Calculated properties

Task: estimate the HSE06 result for Cu2HgS2Se2Si(1 1 0) in Fmm2, no. 42 (13.9 Å film).
Answer: electron affinity 5.28 eV